- gas-phase reaction MnCp(CO)2(PEt3) → MnCp(CO)(PEt3) + CO: PBE0-D3(BJ) Mn-C distance to the leaving ligand in the reactant 1.754 Å, total Wiberg-Mayer bond order to the leaving ligand 1.11, relaxed force constant of the bond that breaks 364 N/m, Bader charge on the leaving ligand in the reactant -0.34 e, electronic dissociation energy to unrelaxed fragments 248 kJ/mol